At the DFT (r2SCAN) level, titanium nitride (TiN) (No. 187) (remark: without LO-TO splitting) shows a highest optical phonon frequency at Γ of 485 cm-1.
At the PET-OMAD-S (machine-learned potential) level, NbMo (No. 65) shows an atomic volume of 16.3 A^3/atom.
According to DFT (LDA), TiTaWAl (F-43m) has a bulk modulus of 200 GPa.
According to hybrid DFT (HSE06), cubic perovskite cesium magnesium chloride (No. 221) has a ρ of 3.323 g/cm3, a mean NN distance of 2.755 Å, a unit cell dimension a of 5.088 Å and a mean Mg-site bond distance (CN = 6) of 2.544 Å. Experimentally, CsMgCl3 (hexagonal, CsNiCl3 type, P63/mmc) has a density of 3.09 g/cm³ (single crystal, X-ray density).
According to DFT (LDA), ScInNb2O8 (No. 3) (remark: doubtful) has a harmonic mean of the directional hole effective masses of 2.286 m_0.
According to LC-ωPBE, Pb4SnSe3Te2 (No. 160) has a computed band gap Eg of 4.15 eV.
According to DFT (PBEsol), WNb4 (No. 2) has a density of states N(E) averaged over approximately EF ± 0.4 eV of 1.151 states/eV per atom.
At the hybrid DFT (HSE06) level, CsSnFBr2 (P21/m) shows a computed band gap Eg of 3.61 eV.
At the DFT (r2SCAN) level, ScAgTe2 (No. 113) shows an elastic constant C33 of 69.86 GPa, an elastic constant C44 of 29.82 GPa, a ν (Hill average) of 0.302, an aggregate compressional wave velocity VP of 3.622 km s⁻¹, an isotropic aggregate VS of 1.928 km s⁻¹ and a θD from elastic constants of 213.9 K.
At the DFT (LDA) level, BaMgGa2Al (No. 119) shows a formation energy per atom of -0.40 eV atom⁻¹.
At the PET-OMat-S (machine-learned potential) level, Al2B5N6P (R3m) (+3% biaxial strain in the (0001) plane) shows an atomic volume of 8.5 A^3/atom.
At the hybrid DFT (HSE06) level, InGaPSb (No. 17) shows a computed band gap Eg of 0.45 eV.
At the DFT (PBEsol) level, LaZr2N3 (I4/mmm) shows a softest optical mode frequency at q = 0 (negative if unstable) of -200.1 cm-1.
At the DFT (r2SCAN) level, Mn2OsSn (No. 216) (lattice parameters set to Mn2FeSn values) shows a density of states N(E) averaged over approximately EF ± 0.2 eV of 0.495 states/eV per atom, a Fermi velocity averaged over the Fermi surface of 3.571 10⁵ m/s, a spin polarization near EF of -16.63 % and a maximum spin magnetic moment on a single atom of 3.970 μ_B.
According to r2SCAN+SOC, LaYRu2Co2B4 (No. 21) (-0.75% strain applied along the [100] axis) has a density of states N(E) averaged over approximately EF ± 0.2 eV of 0.262 states/eV per atom, an E_strain of 0.765 meV atom⁻¹ and a σ_uniaxial (tensile > 0) of -2.311 GPa.
According to hybrid DFT (HSE06), Mo3Au2 (No. 139) has an atomic volume of 16.4 A^3/atom.